First-principles data

With r2SCAN+rVV10, we obtain for Ba4Bi4Ti (C2/c) a total magnetic moment per atom of 0.00 μB/atom.
With r2SCAN+rVV10, we obtain for In5LiRh4 (Cmmm) an average volume per atom of 16.4 Å³ per atom.
Calculations on the (111) facet of Al2HfNb (I4/mmm) with r²SCAN yield a surface energy of 2.08 J/m2.
With HSE, we obtain for Co2GaSbTa2 (I-42d) a theoretical Eg of 1.44 eV.
Calculations on Pt2Rh (P-3m1) with r2SCAN+rVV10 yield an E_f of -0.01 eV atom⁻¹.
Calculations on Ba2Cu5Si2 (Cmcm) with r²SCAN yield an E_f of -0.23 eV atom⁻¹.
With r2SCAN+rVV10, we obtain for PtSe2Zn (P4_2/mmc) a total magnetic moment per atom of 0.00 μB/atom.
Calculations on O4PtSr2 (I4_1/acd) with r²SCAN yield an E_f of -2.11 eV atom⁻¹.
Calculations on Mg2O4Pd (Imma) with r²SCAN yield a total magnetic moment per atom of 0.00 μB/atom.
With r2SCAN+rVV10, we obtain for CsHgBr3 (Pm-3m) a total magnetic moment per atom of 0.00 μB/atom.
Calculations on Al3Ga4Ge3N13Zn3 (C222_1) with r²SCAN yield a modulus of elasticity in shear of 112 GPa and an elastic modulus (E) of 283 GPa.
With r²SCAN, we obtain for As2Ca3Se2Sn2 (P-3m1) a bulk modulus B of 48 GPa.
Calculations on Mg5N8Re2 (Pm) with HSE yield a theoretical Eg of 3.57 eV.
Calculations on BeGa2GeAs4 (I-42m) with evGW0 from r2SCAN yield a lowest direct quasiparticle bandgap at the evGW₀ level of 1.92 eV.
With r2SCAN+rVV10, we obtain for Ba3HgNa2Po2Te2 (R-3m) a bulk modulus B of 28 GPa.
With r2SCAN+rVV10, we obtain for MgSn(BO3)2 (R-3) a total magnetic moment per atom of 0.00 μB/atom.
With learned potential, on a structure that it relaxed and DFT didn't, we obtain for the (010) facet of ordered W0.25Mo0.75N (Cmc2_1) (slab: large) a machine-learning force field (MLFF) adsorption energy ΔE_ads of H at a geometry relaxed only with the MLFF of -0.85 eV, a machine-learning force field (MLFF) adsorption energy ΔE_ads of N at a geometry relaxed only with the MLFF of -0.52 eV and an E_ads(H) − E_ads(N) from an MLIP (MLIP-relaxed structure, no DFT relaxation) of -0.33 eV.
With r2SCAN+rVV10, we obtain for BaOs2Sc4Sn (P4mm) a crystallographic density Dx of 6.39 g/cc, a formation energy with respect to competing phases of 97 meV/atom, a cohesive energy per atom of 5.39 eV atom⁻¹ and a density of states at the Fermi energy of 0.50 per eV per atom.
Calculations on Ni5Zn3Ga2 (C2/m) with r²SCAN yield an average volume per atom of 11.7 Å³ per atom.
Calculations on pseudobrookite iron(III) titanate with r2SCAN+U yield an E_f of -2.27 eV atom⁻¹. In the lab, it shows a formation enthalpy of -1753.5 kJ/mol (pseudobrookite, 298 K).
With r2SCAN+U with 6 eV on Ni, we obtain for the (01-12) facet of NiO3Pt (R-3) (on: cation, u: Ni 6) a NH3 adsorption energy at a metal or metalloid cation site of -2.49 eV.
Calculations on the (20-21) surface of LaNi2Zn3 (P6/mmm) (no spin) with r²SCAN yield a surface energy of 1.26 J/m2.
With DD-r2SCANH with spin-orbit coupling, we obtain for YCuTe2 (P-3m1) a DD-r2SCANH minimum direct gap minus fundamental gap of 0.34 eV.
With HSE, we obtain for As2S2Se (P2_1/c) a theoretical minimum direct band gap of 1.92 eV and a bandgap calculated with spin–orbit coupling (SOC) of 1.79 eV. When As2S2Se (amorphous) is measured, the optical gap is 1.79 eV (298 K, glass; edge at 15% transmission, 0.178 cm thick (absorption about 8 cm-1), optical transmission).